Computed values

Q: What does r²SCAN+rVV10 give for SrSnSe2 (space group Pmc2_1)?
A: The density of states effective mass for electrons is 0.22 mₑ, the effective density of states in the conduction band at 300 K is 2.7e+18 cm^-3, the energy offset of the second conduction band from the first is 0.35 eV, the hole effective mass is 0.35 mₑ, the effective hole mass for density of states calculations is 0.33 mₑ and the N_V (300 K) is 4.8e+18 cm^-3.

Q: What does HSE06 hybrid DFT give for Rb2CuCr4O14·2H2O (space group P-1)?
A: The computed energy gap is 3.73 eV.

Q: What does r2SCAN meta-GGA give for Ba(OH)F (space group Pmn2_1)?
A: The average QTAIM atomic volume of Ba is 26.6 Å3, the average QTAIM atomic volume of O is 21.7 Å3, the average QTAIM atomic volume of H is 2.4 Å3 and the average QTAIM atomic volume of F is 18.4 Å3.

Q: What does r2SCAN meta-GGA give for SrTiNiP2 (space group I-4m2)?
A: The reflectivity for light of wavelength 450 nm is 37 %, the reflectivity for light of wavelength 550 nm is 43 %, the reflectivity for light of wavelength 633 nm is 38 % and the reflectivity for light of wavelength 650 nm is 36 %.

Task: estimate the r2SCAN meta-GGA result for Gd2GaGe (space group Amm2).
Answer: unscreened plasma energy of the conduction electrons 3.25 eV, minimum unscreened plasma energy over polarizations 2.40 eV, ħω of the lowest plasmon 13.99 eV, fraction of incident sunlight absorbed by an opaque specimen 55 %, VLT (10 nm film) 27 % and energy width ΔE of the hyperbolic window 0.01 eV

Task: estimate the r2SCAN meta-GGA result for skutterudite iridium triphosphide.
Answer: hydrostatic pressure coefficient of the energy gap -9.4 meV/GPa, computed ∂E_g/∂(ln V) 1.72 eV, computed rate of change of the minimum vertical gap with the natural logarithm of volume 1.50 eV and bulk modulus B 183 GPa

Q: What does r²SCAN+rVV10 give for Rb3TlNp3S8 (space group R-3m)?
A: The density of states effective mass for electrons is 16 mₑ, the effective density of states in the conduction band at 300 K is 1.6e+21 cm^-3, the energy of the next same-spin conduction band above the lowest conduction band is 0.00 eV, the spin splitting between the conduction band edges is 0.98 eV, the hole effective mass is 1.5 mₑ and the effective hole mass for density of states calculations is 3.9 mₑ.

Task: estimate the r2SCAN meta-GGA result for CoSnGe (space group F-43m).
Answer: plasma frequency 5.30 eV, r.m.s. Fermi speed 6.21 ×10⁵ m/s and interconnect figure of merit ρλ 11.1 ×10⁻¹⁶ Ω m²